Computed values

crystal & symmetry & system & functional & remark & activation energy of diffusion at a fixed vacancy concentration [eV] \\
\hline
orthorhombic titanium disilicide & Cmcm & vacancy-assisted Zn migration, on the Si site, paired with a V_Si, axes a < c < b & optB86b-vdW on r²SCAN geometries & the same calculation in r2SCAN missed its lab check & 0.79 \\